First-principles data

* gas-phase reaction SbHCl2 → SbCl2 + H: PBE0-D3(BJ) length of the Sb-H bond to the dissociating ligand before dissociation 1.717 Å, Σ(Wiberg-Mayer bond orders) to the leaving ligand 0.94, k_rel (relaxed force constant) of the bond undergoing dissociation 220 N/m, Bader charge of the leaving ligand in the reactant -0.32 e, De to unrelaxed fragments 262 kJ/mol